Simulation summary

Formula & Space group & System & Theory & Remark & Result \\
\hline
the reaction Ru(CH2CHCCH2)* → Ru* + CH2CHCCH2* on Ru(10-15) & - & - & RPBE//rev-vdW-DF2 & - & activation energy from the adsorbed reactant 0.93 eV \\
polar orthorhombic (Pca21) Hf0.5Zr0.5O2 with Sm on 6.25% of the cation sites and compensating vacancies on 1.56% of the O sites & - & stress-free, one quasi-random Hf15Zr15Sm2O63 cell, uniform polarization reversal with the polar and spacer layers swapping roles & r2SCAN+rVV10 & 4f levels left out & V‡ per cation site 34.01 Å^3; calculated bandgap (at the transition state) 4.03 eV \\
gaseous GeMe3F & - & name: fluorotrimethylgermane & PBE0-D3(BJ)//ωB97X-D3(BJ) & not checked against measurements & vertical ionization energy 10.38 eV; IP_ad 9.49 eV \\
Si$_{0.5}$Ge$_{0.5}$(100) with Si–OH and Ge–H on every dimer, alternating sides along the dimer row & - & C atom (in CO2; bonded to 2 O, and to Ge of the surface) of reacted CO2 (inserted into a surface Ge-Si bond), surface coverage 0.82 nm⁻² & HSE06 ΔSCF on r2SCAN+rVV10 geometries & not checked against measurements; one random arrangement of the alloy; other products may be lower; less sure, as electrons probably drifted into a level that the hole pulls down & E$_{B}$(C 1s) − E$_{B}$(C 1s of C bonded to 2 O in gas-phase CO$_{2}$) -5.73 eV \\
H diffusion along the Σ5 (210)[001] symmetric tilt grain boundary in fcc Rh & - & - & DFT (r2SCAN) & this method missed its lab check & E$_{m}$(H_i) along [001] 0.31 eV; E$_{m}$(H_i) along [1$\bar{2}$0] 0.39 eV \\
reaction Ir(acac)3* → Ir(CH3C(O)CHC(CH2)O)(acac)2* + H* on Si-terminated IrSi(011) (axes b < a < c) & - & acac: acetylacetonate & r2SCAN+rVV10//rev-vdW-DF2 & this method puts whole depositions too far uphill & ΔE of reaction with adsorbates at infinite separation -1.82 eV \\
gaseous IrBr(CO)3 & - & name: bromotricarbonyliridium & ωB97M-V without VV10//ωB97X-D3(BJ) & - & dipole moment μ 2.59 D \\
β phase of the clean GaAs(001)-c(4×4) surface & - & reaction Ga(C2H5)3(g) → Ga(C2H5)2* + C2H5* (dissociative adsorption) at the two atoms of one dimer (bare As and bare As), dimer in the middle position of its block, in-plane cell area 1.28 nm² & RPBE//r2SCAN+rVV10 & not checked against measurements & precursor-state adsorption energy before reaction (negative = bound) 0.40 eV; reaction energy with the separated reactants as the zero of energy, to the product 0.13 eV \\
Cl-covered Si(001)-2×1 & - & band of the antisymmetric Ge-H stretch of GeH3 bonded to Ge (2 modes per cell) at the reacting site after the step GeH4(g) + Cl* → GeH3* + HCl(g) (at a surface Ge atom next to Si), 2.4 nm² cell & r2SCAN+rVV10 & the product may have lower forms & lowest harmonic frequency in the band 2182 cm^-1; harmonic vibrational frequency of the band's highest mode 2193 cm^-1 \\
the Al adatom on Al/Hf-terminated CrB-type HfAl(001) & - & ideal cut & DFT (r2SCAN) & this method missed its lab check on pure metals' adatoms; uses lower magnetic states in which it wasn't relaxed; this ideal face wouldn't be stable in equilibrium & migration energy along [100] 0.54 eV; E$_{m}$ (⊥ [100]) 1.78 eV \\
surface step TaCl$_{5}$* + AlH$_{3}$* → AlH$_{3}$Cl* + TaCl$_{4}$* on the aluminum-terminated (110) face of Al$_{3}$Ta & - & - & optB88-vdW//rev-vdW-DF2 & this method puts whole depositions too far uphill; the program warned about an electronic state & ΔE of reaction with adsorbates at infinite separation -0.86 eV \\
gas-phase reaction HfCl4 + SiH(OSiH3)3 → Hf(Si(OSiH3)3)Cl3 + HCl & - & second reactant: a molecular model of a hydride; surface modeled: silica & ωB97X-D3(BJ) & - & new H–Cl bond length in the second product 1.28 Å; Mayer bond order between the newly bonded H and Cl atoms in the second product 0.99 \\
4H-silicon carbide & No. 186 & Ni$_{Si}$ defect, 4H polytype, charge -2, spin 1, on the hexagonal site of Si, about C3v symmetry, nucleus: Si with 4 C at 1.83 to 1.91 Å, 3.06 Å from the atom with the most spin, mean of 6 alike & hybrid DFT (HSE06) & the isotropic part lacks core polarization & ²⁹Si isotropic hf coupling (A$_{xx}$ + A$_{yy}$ + A$_{zz}$)/3 -0.47 MHz; axial spin-dipolar term b of the ²⁹Si A-tensor (A∥ = a$_{iso}$ + 2b) 0.30 MHz \\
splitting of a free SCl$_{2}$ molecule into neutral SCl and Cl fragments & - & - & CCSD(T)//ωB97X-D3(BJ) & not checked against measurements & bond dissociation energy at 0 K 2.52 eV \\
amorphous HfO$_{2}$ surface with an OH density of 6.7 nm⁻² & - & reaction C4H9S* + H2O → BuSH + OH* at a full inhibitor layer of butanethiol (bound by BuSH + OH* → C4H9S* + H2O; 3.3 per nm²), supercell area of 1.19 nm² & HSE06-D3(BJ)//r2SCAN+rVV10 & r2SCAN+rVV10 missed its lab check on layers' densities and losses; one patch of a glass that a learned potential made & reaction energy including product desorption, relative to the separated reactants 0.55 eV \\
wurtzite ZnO & P63mc & Sb on Zn's site & r2SCAN with HSE06 band edges & an unsure finite-size correction; the host's gap may be too narrow & trap level E$_{t}$ − E$_{v}$ (+2/+3) 1.03 eV; trap depth E$_{c}$ − E$_{t}$ (+2/+3) 1.51 eV \\
oxygen vacancy with incorporated nitrogen near the interface between amorphous Al$_{2}$O$_{3}$ and the amorphous InGaZnO$_{4}$ beneath it & - & z = 5.1 Å into amorphous Al$_{2}$O$_{3}$, with z = 0 at interface 2 & HISS & one site in one model; includes a wider rearrangement of the stack; a lower structure may be missing; an unsure charge correction; not checked against measurements & E$_{reaction}$ (passivation, N$_{2}$ reservoir) at E$_{F}$ = E$_{midgap}$ of amorphous InGaZnO$_{4}$, negative for exothermic 2.25 eV; passivation energy relative to NH$_{3}$ less 3/2 H$_{2}$, E$_{F}$ at midgap of amorphous InGaZnO$_{4}$ (negative if exothermic) 3.48 eV \\
interstitial O in amorphous Ga2O3 & - & at a site where it rests at charge 0 as a peroxide ion, with O bonded to Ga at 1.97 Å, Ga at 1.98 Å, and O bonded to Ga at 1.94 Å, Ga at 1.95 Å, Fermi level at the conduction band minimum, against ½O2 & DD-PBE0 & a learned potential made the glass; not checked against measurements, and a related check on crystals missed; a single hole may be bound too weakly; one site in one model & formation energy in charge state -1 -0.85 eV \\
amorphous Ga-Zn oxide (Ga:Zn = 1:5) & - & O atom (bonded to 1 Ga and 3 Zn; 3.52 Å from the defect) at an O vacancy holding one H (charge +1; as H on metal; the missing O was bonded to 1 Ga and 2 Zn; nearest metals Ga at 1.9 Å, Zn at 2.0 Å, Zn at 2.6 Å, Zn at 2.8 Å and Zn at 2.9 Å) & DFT (r2SCAN) & not checked against measurements; a learned potential made the glass; includes a lasting rearrangement of the glass; without the cell's charged background, about 0.2 eV higher per unit of positive charge; with the core hole its sign may differ & initial-state ΔBE(O 1s) vs. the O mean in the defect-free film 0.82 eV; initial-state chemical shift of the O 1s XPS binding energy from the same atom's defect-free value 0.28 eV \\
the reaction SiH2I* → SiH2* + I* on Ni-terminated δ-Ni2Si(100) (axes b < a < c) & - & - & harmonic transition-state theory on RPBE//rev-vdW-DF2 & - & base-10 logarithm of the per-site reverse rate constant in s⁻¹ at 300 °C and unit coverages 7.6 \\
the reaction SiI2CH2CHCH2* → CH2CHCH2* + SiI2* on Si-terminated NiSi2(111) & - & - & harmonic transition-state theory on RPBE//rev-vdW-DF2 & a reactant or product has no intact minimum; further bonds break past the saddle & 200 °C forward rate constant, log10(k/s⁻¹) 3.4; 300 °C forward rate constant, log10(k/s⁻¹) 5.4; 400 °C forward rate constant, log10(k/s⁻¹) 6.8 \\
an O vacancy holding one H in amorphous In-Ga-Zn oxide (In:Ga:Zn = 4:2:3) & - & mean over sites & HISS & a learned potential made the glass; not checked against measurements; leaves out levels buried in the valence band, so may be too shallow; some of its traps are shallow in r2SCAN, and may ionise in a larger cell & occupied KS defect level relative to the CBM, charge state -1 -1.31 eV \\
scandium trialuminide & No. 221 & He bound to the Sc vacancy & DFT (r2SCAN) & not checked against measurements & log10 of the vacancy concentration per host atom required to trap 50% of the He at 100 °C -31.8; log10 of the vacancy concentration per host atom required to trap 50% of the He at 400 °C -18.0; log10 of the vacancy concentration per host atom required to trap 50% of the He at 800 °C -11.7 \\
MgCl2(10-14) & - & reaction Mg* + 2 Cl* + 2 CH3CN(g) → Mg vacancy + MgCl2(CH3CN)2(g) at a top Mg atom (originally bonded to 5 Cl), 1.56 nm² cell & rev-vdW-DF2//r2SCAN+rVV10 & not checked against measurements & overall reaction energy, normalized per atom removed 1.28 eV \\
HfO$_{2}$/SiO$_{2}$/Si(001) & - & O atom (bonded to 2 Si at 1.59 to 1.67 Å with an angle of 138°; 1.6 Å from the defect's centre; 0.1 Å into the Si from the Si/SiO2 interface at the channel's lower face) at a Si dangling bond (backed by two Si and one O) (charge +1; 1.0 Å into the Si from the Si/SiO2 interface at the channel's lower face) in a stack & hybrid DFT (HSE06) & one small model of the interface & IAO atomic charge of oxygen in the electronic ground state -0.86 e \\
isolated neutral Ru–W atom pair & - & lowest electronic state found, relative to the separated-atom limit & scalar-relativistic CCSD(T) & not checked against measurements; lacks spin-orbit coupling, which matters here; less sure, as one determinant describes the pair poorly & E$_{int}$ at R = 1.1 Å 129.3 eV; E$_{int}$ at R = 2 Å -4.106 eV \\
dissociative electron ionisation of an isolated BBr molecule into B⁺, neutral Br and 2 outgoing electrons & - & - & CCSD(T)//ωB97X-D3(BJ) & not checked against measurements & thermochemical threshold E$_{th}$(0 K) 12.55 eV \\
the reaction SiH2I2* → SiHI2* + H* on Si-terminated CoSi2(111) precovered with 16.1 Si per nm² & - & 1.12 nm² cell & RPBE//rev-vdW-DF2 & not checked against measurements & ΔE of reaction with adsorbates at infinite separation -0.76 eV \\
polar orthorhombic (Pca21) ZrO$_{2}$ with Nb on 3.12% of the cation sites and N on 1.56% of the anion sites & - & fully relaxed, one Zr$_{31}$NbO$_{63}$N SQS, lowest unconstrained polarization switching pathway found for 32 f.u. & r2SCAN+rVV10 & not checked against measurements; its saddle is one of uniform reversal & ΔE$_{sw}$ (switching barrier) 38.8 meV per formula unit \\
Si etch reaction in which HF$_{2}$⁻(aq) accompanied by NH$_{4}$⁺(aq) cleaves the Si-Si bond of the model cluster SiH(SiH$_{3}$)$_{2}$-SiH$_{3}$ & - & extra explicit H2O: 3, etchant: 1 mol/L, preassociated, mechanism: associative & ωB97M-V/SMD//B3LYP-D4 & this method missed its lab check & E$_{elec}$(RC) rel. to isolated reactants -25.1 kJ/mol; electronic energy change from the separated reactants to the first transition state (forming the Si-F bond) 32.2 kJ/mol; ΔE$_{el}$(separated reactants → intermediate adduct) 19.0 kJ/mol; electronic energy of the second transition state relative to the separated reactants (Si-Si breaks and 2 H transfers) 74.7 kJ/mol; E$_{el}$(product complex) − E$_{el}$(separated reactants) -99.1 kJ/mol \\
unsupported 4-cation-layer slab model of the rutile (P42/mnm) SnO$_{2}$ (100) surface & - & adsorbate-free & LDA on r2SCAN+rVV10 geometries & not checked against measurements & surface energy σ (mean of both faces) 1.53 J/m²; energy with the rutile-structured bulk (P42/mnm) taken as zero 727.7 meV per cation; absolute electrostatic potential energy difference between the vacuum regions on either side of the slab 0.00 eV \\
clean Mo(110) & - & ordered monolayer of the thiol C8H18S (R-SH → RS* + ½ H2, R = octyl), areal density 3.58 nm⁻², 1-molecule supercell & optB88-vdW on rev-vdW-DF2 geometries & this kind of calculation missed its lab check; such changes were mostly too negative; noisy by about 0.05 eV & work function difference (coated minus uncoated) -1.56 eV \\